First-principles data

[r2SCAN meta-GGA] Al at the fcc Cu Σ13 (320)[001] symmetric tilt boundary, one solute atom per 0.69 nm² (remark: not checked against measurements): energy change on moving the solute from a substitutional site in bulk Cu to its most stable site on either fracture surface = -0.07 eV